Simulation summary

Calculations on manganese on the indium sublattice at the In-core 90° Shockley partial dislocation in InP (F$\bar{4}$3m, No. 216) (Burgers vector 1/6⟨112⟩, line along ⟨110⟩, glide plane (111), core structure: glide set, with the double-period reconstruction, one defect per 16.7 Å of line) with HSE06 on r2SCAN geometries (remark: not checked against measurements) yield a most stable charge state (at the core, Fermi level 64% of the way up the gap) of 1 e, a most stable charge state (in the bulk, Fermi level 64% of the way up the gap) of -1 e and a transition level above the bulk valence band (0/-1, in the bulk) of 0.11 eV.
Calculations on substitutional Si on the Sb site at the Ga-core 90° Shockley partial in GaSb (F$\bar{4}$3m, No. 216) (Burgers vector 1/6⟨112⟩, line along ⟨110⟩, glide plane (111), core structure: glide set, with the double-period reconstruction, one defect per 17.3 Å of line) with HSE06 on r2SCAN geometries (remark: not checked against measurements; an electronic state is unsure) yield a most stable charge state (at the core, Fermi level at mid-gap) of -1 e and a most stable charge state (in the bulk, Fermi level at mid-gap) of -1 e.
Calculations on Tl_Si at a 60-degree perfect dislocation in Si (Fd$\bar{3}$m, No. 227) (Burgers vector 1/2⟨110⟩, line along ⟨110⟩, glide plane (111), core structure: glide set, with a 5/7 ring and its core atoms paired along the line, one defect per 15.4 Å of line) with HSE06 on r2SCAN geometries (remark: not checked against measurements) yield a most stable charge state (at the core, Fermi level at mid-gap) of -1 e, a most stable charge state (in the bulk, Fermi level at mid-gap) of -1 e and a transition level above the bulk valence band (0/-1, in the bulk) of 0.20 eV.
With HSE06 on r2SCAN geometries, we obtain for undissociated screw dislocation with interstitial Zn at its core, in GaAs (F$\bar{4}$3m, No. 216) (Burgers vector 1/2⟨110⟩, line along ⟨110⟩, core structure: glide set, reconstructed with a double period, one defect per 16.0 Å of line) (remark: not checked against measurements) a most stable charge state (at the core, Fermi level at mid-gap) of 0.00 e, a most stable charge state (in the bulk, Fermi level at mid-gap) of 2 e and a transition level above the bulk valence band (+2/0, in the bulk) of 0.78 eV.